First-principles data

- bare ruthenium(0001), RuO4 adsorbed on a full inhibitor layer of 1,2,4-triazole (bound by triazole → C2H3N3*; 3.8 per nm²), surface cell area 1.57 nm²: r²SCAN+rVV10 (remark: not checked against measurements) molecular ΔE_ads (negative for binding) -2.91 eV
- bare tungsten(110), tetrakis(dimethylamido)hafnium adsorbed on a full inhibitor layer of pyrrole (bound by pyrrole → C4H4N* + ½ H2; 4.7 per nm²), less one molecule per cell,, surface cell area 1.48 nm²: r²SCAN+rVV10 (remark: not checked against measurements) molecular ΔE_ads (negative for binding) -1.18 eV
- a-SiO2 with a surface OH coverage of 4.1 per nm², TiI4 adsorbed, surface cell area 1.45 nm²: ωB97M-V//r²SCAN+rVV10 (remark: not checked against measurements; one patch of a glass that a learned potential made; the slab has a lower form) molecular ΔE_ads (negative for binding) -0.90 eV
- amorphous Si3N4 with 4.3 NH2 and 4.3 NH per nm², tris(acetylacetonato)ruthenium adsorbed on a full inhibitor layer of acetic acid (bound by AcOH + NH2* → C2H3O2* + NH3; 4.3 per nm²), 1.16 nm² cell: rev-vdW-DF2//r²SCAN+rVV10 (remark: not checked against measurements; crowded by its periodic images; one patch of a glass that a learned potential made; the slab has a lower form) molecular ΔE_ads (negative for binding) -0.88 eV
- a-Al2O3 with a surface OH coverage of 7.2 per nm², pivalic acid adsorbed, surface cell area 1.11 nm²: HSE06-D3(BJ)//r²SCAN+rVV10 (remark: not checked against measurements; includes a surface proton's move; one patch of a glass that a learned potential made; the slab has a lower form) molecular ΔE_ads (negative for binding) -1.56 eV
- bare copper(111), HfCl4 adsorbed on a full inhibitor layer of 1-octanethiol (bound by OctSH → C8H17S* + ½ H2; 6.1 per nm²), less one molecule per cell,, surface cell area 1.48 nm²: r²SCAN+rVV10 (remark: not checked against measurements) molecular ΔE_ads (negative for binding) -0.47 eV
- clean TiN(100), WF6 adsorbed on a full inhibitor layer of aniline (bound by aniline → C6H6N* + ½ H2; 4.5 per nm²), less one molecule per cell,, surface cell area 1.78 nm²: r²SCAN+rVV10 (remark: not checked against measurements; it binds more strongly between the inhibitors; the adsorbed precursor is ionized, so this holds only at about one per cell) molecular ΔE_ads (negative for binding) -0.74 eV
- hydroxylated monoclinic HfO2(-111) surface with 2.3 terminal and 2.3 bridging OH groups per nm², aniline adsorbed, surface cell area 1.31 nm²: HSE06-D3(BJ)//r²SCAN+rVV10 (remark: not checked against measurements) molecular ΔE_ads (negative for binding) -1.76 eV